PBEsol run on (001)-oriented Zr6NO2 surface (No. 58), 9.7 Å film finished: workfunction = 3.03 eV
SevenNet-l3i5 (machine-learned potential) run on Pd3Ni2 (No. 15) finished: bulk modulus B_0 = 181 GPa
rVV10 run on SnPt4Se10 (No. 164), neutral Se vacancy (site 4 of 5), 45-atom cell, from the pure elements finished: formation energy E_f = 1.79 eV
r2SCAN run on FeCo2Pt (P4/mmm), Zn substituting for Fe, 12.5% Zn finished: near-Fermi-level density of states (DOS, window half-width ≈ 0.4 eV) = 0.703 states/eV per atom, spin polarization near the Fermi level = -64.92 %, net μ_spin per cell = 53.44 μ_B, largest on-site spin moment = 3.087 μ_B
r2SCAN run on (100)-oriented Co4Ni3 surface (No. 71), 6.1 Å film finished: workfunction = 4.42 eV
r2SCAN run on YScRhNi (F-43m), Nb substituting for Sc, 1 in 8 finished: near-Fermi-level density of states (DOS, window half-width ≈ 0.4 eV) = 0.641 states/eV per atom
r2SCAN run on MgMoPt6 (P4/mmm), In substituting for Mg, 1 in 4 finished: near-Fermi-level density of states (DOS, window half-width ≈ 0.4 eV) = 0.665 states/eV per atom
SG4 run on MgLaCuGa2 (No. 119) finished: near-Fermi-level density of states (DOS, window half-width ≈ 0.2 eV) = 0.475 states/eV per atom
r2SCAN+SOC run on (11-20)-oriented IrZnIn2 surface (No. 194), 11.1 Å film finished: near-Fermi-level density of states (DOS, window half-width ≈ 0.2 eV) = 0.351 states/eV per atom
r2SCAN+SOC run on ordered W0.75Mo0.25 (No. 225), substitutional Ta impurity at the W site (next to 8 W), 1 in 24 (remark: doubtful) finished: near-Fermi-level density of states (DOS, window half-width ≈ 0.4 eV) = 0.465 states/eV per atom
vdW-DF-cx run on SrNi3Al2 (No. 191), substitutional Ge impurity at the Al site, 1 in 12 finished: near-Fermi-level density of states (DOS, window half-width ≈ 0.4 eV) = 0.476 states/eV per atom
r2SCAN run on TiIrCo4 (F-43m), Fe substituting for Co, 1 in 16 (remark: doubtful) finished: near-Fermi-level density of states (DOS, window half-width ≈ 0.4 eV) = 0.885 states/eV per atom, spin polarization near the Fermi level = -46.33 %, net μ_spin per cell = 27.95 μ_B, largest on-site spin moment = 2.821 μ_B
r2SCAN+SOC run on Mg3Ga2Al (No. 72) (remark: doubtful: it includes the strain energy of another functional's geometry) finished: heat of formation = -0.11 eV atom⁻¹
PBEsol run on HgZn4SeS3Te (No. 6) finished: calculated density = 5.633 g/cm^3, mean nearest-neighbour distance = 2.402 Å, cell parameter a = 6.853 Å, lattice parameter b = 3.959 Å, lattice parameter c = 16.77 Å, lattice parameter β (conventional cell) = 97.80 degrees
PBEsol run on TlCdSb, (010) film, about 10 Å thick, with Na for the outermost Tl finished: electron affinity = 3.42 eV
MACE-MPA-0 (machine-learned potential) run on CdTe (Pbca), (010) surface, 18.4 Å film finished: specific surface energy = 0.09 J m-2